Calculated properties

dried a-SiO2 with strained, exposed Si atoms and 1.4 free OH groups per nm², C atom (bonded to 3 H and C; one of 4 alike) of intact adsorbed SiH3(NiPr2), coverage 0.69 per nm² by HSE06 ΔSCF on r2SCAN+rVV10 geometries (remark: not checked against measurements; one small patch, and a learned potential made the glass; the surface is metastable, as it has a lower form; at best metastable, as a reacted form is lower) -> C 1s CLS vs. the C site with 3 H and one C as bonded neighbors in gas-phase SiH3(NiPr2) 0.23 eV